First-principles data

According to r2SCAN-L, AgTeO [#1] (-1% biaxial strain in the (001) plane) has an atomic volume of 20.4 A^3/atom. At the N12 level, AuBiS$_{2}$ [#166] (+1.5% biaxial strain in the (0001) plane) shows an atomic volume of 28.8 A^3/atom. At the r2SCAN meta-GGA level, ZrZnSb$_{2}$ [#38] shows an atomic volume of 22.5 A^3/atom. At the DFT (PBEsol) level, SrCd2N2 [P-3m1] (remark: doubtful: it relaxed to a cell whose proportions differ from the given one's by over 8%) shows an atomic volume of 16.1 A^3/atom. According to PET-MAD-S 1.6 (machine-learned potential), ZrNbSb [I4/mmm] (-2% biaxial strain in the (100) plane) has an atomic volume of 21.0 A^3/atom. According to rVV10, WHfS$_{3}$Se [#156] has an atomic volume of 21.2 A^3/atom. According to DFT (PBEsol), pyrite-type MgO$_{2}$ (-1% biaxial strain in the (001) plane) has an atomic volume of 9.3 A^3/atom. At the r2SCAN meta-GGA level, PbSbO$_{2}$I [#63] shows an atomic volume of 22.2 A^3/atom.